{"compound": "KSe", "space_group": "Cmce", "method": "DFT (r2SCAN)", "remark": "without LO-TO splitting", "highest-frequency Γ mode without LO–TO splitting [1/cm]": 265}